DFT results

| crystal | symmetry | functional | net moment [μB per atom] |
|---|---|---|---|
| PdNi₅Nb₂ | P2₁/m, monoclinic | r²SCAN | 0.00 |
| Bi₂TeS₂ | R3m, rhombohedral | r²SCAN+rVV10 | 0.00 |
| ScSBr | R3m, rhombohedral | HSE06+D3 | 0.00 |
| NiCa₂Si₂ | C2/m, monoclinic | r²SCAN | 0.00 |
| NaTa7Nb2C9 | P4/mmm | r²SCAN | 0.00 |
| MgScReN4 | Pnma | r²SCAN | 0.00 |
| Ca₂Ag₂Bi₂Ge₂O₂H₂Se₇ | P2₁/m, monoclinic | r²SCAN+rVV10 | 0.00 |
| cubic perovskite BaNbO3 | Pm-3m | r²SCAN+rVV10 | 0.00 |
| Zn₄KP₃ | R3̄m, rhombohedral | r²SCAN | 0.00 |
| TaCs₄AsS₃ | P1̄, triclinic | HSE06+D3 | 0.00 |
| Al₅Ga₂Ru₆Li₄ | I4/mmm, tetragonal | r²SCAN | 0.00 |
| NbCuO₃ | P1̄, triclinic | r²SCAN+U | 0.00 |